Simulation summary

compound  system  functional  remark  result
amorphous SiO2 with 4.1 OH per nm²  isopropoxodimethylaluminium adsorbed on a full inhibitor layer of acetic acid (bound by AcOH + OH* → C2H3O2* + H2O; 3.4 per nm²), 1.45 nm² cell, gas at 10 Pa  transition-state theory on ωB97M-V//r2SCAN+rVV10  not checked against measurements; one patch of a glass that a learned potential made; the slab has a lower form; with estimated vibrations  log10 θ_eq of the intact molecule at 250 °C, neglecting reactions -3.0
hydrogenated amorphous silicon carbonitride (SiCN:H) with 39% H (modelled as Si36N22C28H54)  one Kr atom, at one cell's lowest site, centred 2.17 Å from the nearest atom of the undisturbed glass, closest contact Kr to H 2.80 Å  PBE0-D3(BJ) on r2SCAN+rVV10 geometries  not checked against measurements; the glass is a bond-switching model  ΔE_sol (free gas → dissolved state, negative if exothermic) -0.14 eV
dissociation step *SiF2(CH3)2 → *SiF2CH3 + *CH3 on the (0001) facet of Ru  -  r2SCAN+rVV10//rev-vdW-DF2  the same calculation in rev-vdW-DF2 missed its lab check  activation barrier relative to the adsorbed reactant 0.61 eV; transition-state energy referenced to the vapor-phase reactant 0.04 eV
bare Cu(111)  O atom (bonded to H and C, and to Cu of the surface) of intact adsorbed BuOH, coverage 1.14 per nm²  r2SCAN ΔSCF on r2SCAN+rVV10 geometries  not checked against measurements  core-level O 1s binding-energy shift (relative to O bonded to H and C in gaseous BuOH, after adding the adsorbate-free surface's work function) -0.93 eV; initial-state part of the O 1s shift (relative to O bonded to H and C in gaseous BuOH, after adding the adsorbate-free surface's work function) 2.09 eV; final-state (screening) part of the O 1s shift (relative to O bonded to H and C in gaseous BuOH, after adding the adsorbate-free surface's work function) -3.02 eV